Simulation summary

r2SCAN run on PSN [C2/m] finished: V/N = 13 Å^3/atom
LDA run on gold monofluoride, 2D slab, in the TlF lattice finished: E_vac − E_CBM = 6.8 eV
PBEsol run on Mn2Fe3Pt5 [P4/mmm], in the Mn2Fe3Ni5 lattice (remark: doubtful) finished: second-order elastic constant C13 = 339.9 GPa, second-order elastic constant C33 = 722.3 GPa, second-order elastic constant C44 = 326.8 GPa, max. atomic spin moment ms = 1.810 μ_B, polycrystalline Poisson's ratio ν (Hill average) = 0.271, polycrystalline longitudinal sound velocity = 6.811 km s⁻¹
r2SCAN run on MgZn2SeTe2 [Immm] finished: V/N = 23 Å^3/atom
r2SCAN run on Sc6GeTe4S [C2/m] finished: V/N = 24 Å^3/atom
PET-OMat-S (machine-learned potential) run on PbCuTiH6 [F-43m] finished: polycrystalline longitudinal sound velocity = 4.098 km s⁻¹, isotropic aggregate VS = 2.035 km s⁻¹, θD from elastic constants = 305.2 K
HSE06 run on Cu7Ag [Fm-3m] finished: DOS within ~0.2 eV of EF = 0.252 states/eV per atom
LDA run on Cu2CdSnS2Se2 [P1], ordering with P1 symmetry, 50% of pairs unlike (remark: doubtful: it includes the strain energy of another functional's geometry) finished: total energy with respect to the C2-ordered phase = 12.17 meV per atom
WC run on YbPt [Pm-3m], under biaxial strain of +1.2% in the (111) plane (remark: doubtful: the average over energy may be far from the value at the Fermi level itself, and can even change the other way) finished: DOS within ~0.2 eV of EF = 10.17 states/eV per atom
r2SCAN run on NbGeO4 [I-4] finished: compression modulus = 12 GPa
PBEsol+DMFT run on CoNi2Pt3Al6 [Pm] finished: largest long-lived d-shell local moment in the paramagnetic state = 0.395 μ_B, largest equal-time local magnetic moment of any d shell = 1.367 μ_B, mass enhancement factor = 1.302
PBEsol run on CdSn2HgSe4 [P2/m] finished: V/N = 24 Å^3/atom
PBEsol+DMFT run on Ca4RuO6 [R-3c], -1.6% uniaxial strain along [0001] finished: largest long-lived d-shell local moment in the paramagnetic state = 1.676 μ_B, largest equal-time local magnetic moment of any d shell = 2.042 μ_B
HSE06 run on lithium orthophosphate [I-42m] finished: theoretical electronic band gap = 8.0 eV [experimental value: Li3PO4 (γ, Pnma): band gap = 8.0 eV (single crystal)]
PBEsol run on AgZnGaS3 [Cm], -2% biaxial strain in the (001) plane finished: V/N = 20 Å^3/atom
r2SCAN run on KYO2 [P63/mmc], at 10 GPa finished: V/N = 15 Å^3/atom